Calculated properties

FeNiZnPb (P4mm) / LDA / magnetic moment: 0.68 μ_B/atom
manganese disulphide (Pa-3, No. 205), AFM, alternating (001) planes / GGA-PBEsol / magnetic moment: 0.00 μ_B/atom
MnNiP (P-62m, No. 189), +0.8% (0001) biaxial strain / PBE+rVV10L / magnetic moment: 0.79 μ_B/atom
Ti4CrAlN2 (P-6m2, No. 187), +1% [0001] uniaxial strain / GGA-PBEsol / magnetic moment: 0.29 μ_B/atom
Nb3Mo3CoAg (R3, No. 146), +0.75% (0001) biaxial strain / GGA-PBE / magnetic moment: 0.17 μ_B/atom
Bi2TiAlO6 (Amm2, No. 38), -1% [010] uniaxial strain / GGA-PBEsol / magnetic moment: 0.05 μ_B/atom
Li3Fe3NiO8 (R-3m) / rSCAN / magnetic moment: 1.00 μ_B/atom
Fe3Co3Pb2C2 (Pmmm, No. 47) / optB86b-vdW / magnetic moment: 0.11 μ_B/atom
Au4CoIn2Sn (Pmm2) / GGA-PBE / magnetic moment: 0.25 μ_B/atom
rutile cobaltous fluoride, -1.6% (001) biaxial strain / LDA / magnetic moment: 1.00 μ_B/atom
HoCoCd2Ga3 (P-4m2, No. 115), -3% (001) biaxial strain / GGA-PBE / magnetic moment: 0.53 μ_B/atom
thallium manganese trifluoride (Pm-3m, No. 221), constrained to the KMnF3 lattice / LDA / magnetic moment: 1.00 μ_B/atom
CdMoCl6 (R-3m, No. 166) / rev-vdW-DF2 / magnetic moment: 0.25 μ_B/atom
FeCoNi6 (P4/mmm, No. 123) / GGA-PBE / magnetic moment: 1.05 μ_B/atom
CsCo2Ta3O10 (P4/mmm) / PBE+U / magnetic moment: 0.38 μ_B/atom
TiScO3 (R3c, No. 161) / MS2 / magnetic moment: 0.20 μ_B/atom